r2SCAN+U run on Ca2ZnFeO6 (space group R-3) finished: crystallographic density Dx = 4.56 g/cm³
r2SCAN+rVV10 run on CsSrNbS₄ (cesium strontium niobium sulfide) (space group P2₁/m) (remark: elastically unstable) finished: crystallographic density Dx = 3.39 g/cm³
r2SCAN+rVV10 run on Ag₄Te₃Se₂ (space group C2/m) finished: crystallographic density Dx = 6.75 g/cm³
r2SCAN run on Sn₈Bi intermetallic (space group I4/mmm) finished: crystallographic density Dx = 7.71 g/cm³